lithium fluoride (LiF) (space group I4/mmm, #139), Li-site Hg, +0.5% (001) epitaxial strain, dopant fraction 1/16
functional: PBEsol+D3(BJ)
net spin moment of the cell: 0.999 μB
largest spin moment on one atom: 0.407 μB

ordered W₀.₅Mo₀.₅Ge₀.₅Si₁.₅(010) slab (space group Amm2, #38), 9.2 Å thick film
functional: GGA-PBE
surface energy: 2.04 J/m2

ordered Mg₀.₂Cd₀.₂Zn₀.₆Se(11-20) slab (space group R3m, #160), 6.1 Å thick film
functional: PET-MAD-S 1.6 (machine-learned potential)
surface energy: 0.43 J/m2

MgSi(010) slab (space group P-1, #2), 17.3 Å thick film
functional: GGA-PBEsol
theoretical band gap: 0.00 eV

MoSeTe (space group P2₁/m, #11), nanosheet, 1L
functional: LDA
remark: doubtful: it includes the strain energy of another functional's geometry
formation energy: -0.44 eV/atom

PbSiGe₂(010) slab (space group Cm, #8), 6.3 Å thick film
functional: GGA-PBE
surface energy: 0.49 J/m2

SnZrTe₄ (space group P2/m, #10), neutral interstitial Sn, supercell size: 24 atoms
functional: LDA
density of states within about 0.4 eV of the Fermi level: 0.458 states/eV per atom

delta-titanium hydride (space group Fm-3m, #225)
functional: GGA-PBE
density of states within about 0.2 eV of the Fermi level: 0.584 states/eV per atom
mean Fermi velocity: 1.896 10⁵ m/s

ZrTaC2 (space group R-3m)
functional: optB86b-vdW
density of states within about 0.4 eV of the Fermi level: 0.282 states/eV per atom

ordered In₀.₅Ga₀.₅P₀.₂₅As₀.₇₅(11-20) slab (space group R3m, #160), 10.2 Å thick film
functional: LDA
mean distance to the nearest neighbour: 2.440 Å
distance between the film's outermost nuclei: 8.987 Å
shortest distance between two atoms: 2.335 Å

Janus PtSSe, nanosheet, 2-layer-thick film
functional: PBE+D3(BJ)
cleavage energy: 0.71 J/m2

Zn₄ScNaN₄(100) slab (space group P2/m, #10), 5.8 Å thick film
functional: GGA-PBE
ionization energy: 3.38 eV

Cd₂PbSn₅Se₂Te₆ (space group Fmmm, #69)
functional: GGA-PBEsol
formation energy: -0.32 eV/atom

rhombohedral perovskite lanthanum aluminate(11-20) slab, 5.4 Å thick film
functional: GGA-PBEsol
electron affinity: 2.20 eV

fluorite SrF2 (space group Fm-3m), (110) surface, 8.0 Å film
functional: GGA-PBE
remark: doubtful
theoretical band gap: 6.05 eV

ordered Mg₀.₃₇₅Zn₀.₆₂₅Te (space group Cm, #8)
functional: PET-MAD-S 1.6 (machine-learned potential)
volume: 30.4 Å³/atom

BiIn2SbTe6 (space group Cm)
functional: PET-MAD-S 1.6+D3(BJ) (machine-learned potential)
lowest optical phonon at the zone centre (negative if imaginary): 34.69 cm⁻¹

sodium bismuth sulfide (NaBiS₂) (space group R-3m, #166), (11-20) face, 8.0 Å thick film
functional: GGA-PBEsol
electron affinity: 2.99 eV

WTa(010) slab (space group Cmmm, #65), 11.4 Å thick film
functional: PET-MAD-S 1.6 (machine-learned potential)
surface energy: 2.91 J/m2

ZnCd₂Te₃(110) slab (space group Cmc2₁, #36), 8.8 Å thick film
functional: GGA-PBEsol
theoretical smallest direct gap: 1.730 eV

silver (Ag)
functional: RPBE
density of states within about 0.4 eV of the Fermi level: 0.298 states/eV per atom
shear modulus (Hill average): 24.02 GPa
Young's modulus (Hill average): 65.05 GPa
elastic constant C11: 91.84 GPa
elastic constant C12: 65.37 GPa
elastic constant C44: 35.79 GPa
lab value: shear modulus 28 GPa (approximate), Young's modulus 75.8 GPa (fcc, average), C11 122 GPa (cubic, single crystal, 298 K, adiabatic), C12 93.4 GPa (A1, single crystal, 298 K, adiabatic), C44 45.4 GPa (cubic, 298 K)

titanium nitride (TiN), (001) face, 8.5 Å thick film
functional: PW91
remark: doubtful: it includes the strain energy of another functional's geometry
surface energy: 1.31 J/m2

NiFeB₂(010) slab (space group Pmn2₁, #31), 15.3 Å thick film
functional: LDA
remark: doubtful: it includes the strain energy of another functional's geometry
surface energy: 3.24 J/m2

In3Sb3SeS2Te6, sheet
functional: HSE
remark: doubtful: it includes the strain energy of another functional's geometry
energy of mixing from InSbSeTe2 and InSbSTe2 as such sheets: -0.630 meV/atom